Computed values

- rock-salt CrN (Fm-3m), (001) slab, 18.2 Å film: TM (remark: not the ground state) net spin moment 1.4 μ_B/atom
- Pd2AgSe4 (I41/amd), In substituting for Ag, 1 in 4: HSE06 substitution energy -0.4 eV
- Nb2WMoC4 (P3m1): PET-OMat-S (machine-learned potential) (remark: without LO-TO splitting) highest optical phonon frequency at Γ 722 1/cm
- ScFe4P2 (P4_2/mnm): optB86b-vdW mean density of states in a window of roughly ±0.4 eV centred on EF 1.034 states/eV per atom, spin polarisation of the electronic states near the Fermi level -15.18 %, maximum local spin moment 1.597 μ_B